We ran LAK on r2SCAN geometries on interstitial H (charge 0; as H on metal; nearest metals Zn at 1.7 Å, In at 2.4 Å, Zn at 3.0 Å, In at 3.2 Å and Zn at 3.2 Å) in amorphous oxide with a metal composition of In:Ga:Zn = 4:2:3 (remark: not checked against measurements; a learned potential made the glass; the structure isn't a minimum in HSE06; this form is never the stable one in HSE06) and found that its root-mean-square width of the entire electron spin resonance spectrum arising from indium, gallium and hydrogen hyperfine interactions is 20.1 mT, its overall ESR hyperfine broadening from In, Ga and H nuclei (standard deviation σ, single dominant nucleus excluded) is 13.4 mT and its fractional spin participation ratio in a supercell of approximately 170 atoms is 0.039.
We ran r2SCAN-D4//ωB97X-D3(BJ) on gaseous GeO2 (name: germanium dioxide) (remark: this method's mean absolute error is over its lab check's limit) and found that its vertical ionization potential is 11.70 eV.
When F occupying the oxygen site in amorphous 2:1:1 In-Ga-Zn oxide (at an O site originally bonded to Zn at 1.91 Å, Zn at 1.95 Å, In at 2.18 Å, In at 2.28 Å) is calculated with HISS (remark: a learned potential made the glass; not checked against measurements; one site in one model), the reaction energy for filling the oxygen vacancy with ½F₂ (charge state 0 → +1, Fermi level at the CBM, negative if favorable) is -5.08 eV and the reaction energy for filling the oxygen vacancy with ½F₂ (charge state +2 → +1, Fermi level at the CBM, negative if favorable) is -5.19 eV.
When an O vacancy defect paired with B replacing Si (Vac_O–B_Si) in alpha-quartz O₂Si in No. 154 (in its lowest form at each charge) is calculated with DD-r2SCAN (remark: not checked against measurements), the relaxation volume ΔV_rel of the 0 charge state is -8.7 Å3.
When Na replacing Si (Na_Si) in 4H-CSi (on the 2a site with 4 C neighbours at a mean 1.88 Å) is calculated with DFT-r2SCAN (remark: this charge state isn't settled), the nearest-neighbour distance d_NN of Na (neighbour: C), charge +1 is 2.21 Å and the Na off-site displacement, q = +1 is 0.05 Å.
We ran scalar-relativistic CCSD(T) on an isolated pair of neutral Rh and Lu atoms (lowest electronic state found, classical scattering by the repulsive part of the potential, by centre-of-mass energy) (remark: not checked against measurements; less sure, as one determinant describes the pair poorly) and found that its σ_MT(E = 100 eV) is 4.64 Å² and its σ_MT(E = 300 eV) is 3.15 Å².
When the reaction N-H* + Hf(OtBu)4 → N-Hf(OtBu)3* + tBuOH (Hf(OtBu)4 = tetrakis(tert-butoxo)hafnium) at a full inhibitor layer of butanal (bound by butanal → C4H8O*; 0.9 per nm²) on amorphous Si3N4 with 4.3 NH2 and 4.3 NH per nm² (1.16 nm² cell, gas at 10 Pa) is calculated with transition-state theory on optB88-vdW//r2SCAN+rVV10 (remark: not checked against measurements; an unconfirmed saddle; crowded by its periodic images; its edge-sharing tetrahedra may be unusually reactive; one patch of a glass that a learned potential made; the slab has a lower form; with estimated vibrations), the Arrhenius activation energy referenced to the adsorbed state at 250 °C is 0.66 eV and the log10 of the first-order rate constant for reaction of the adsorbed species, in s⁻¹, at 250 °C is 3.6.
When the reaction HCl* → Cl* + H* on Si-terminated tetragonal MoSi2(112) precovered with 4.8 Si per nm² (1.24 nm² cell) is calculated with harmonic transition-state theory on rev-vdW-DF2 (remark: this method missed its lab check on clean surfaces' barriers; an adsorbed state may be short-lived), the log10(k_rev/s⁻¹) at 300 °C, per site at unit coverages is -2.0.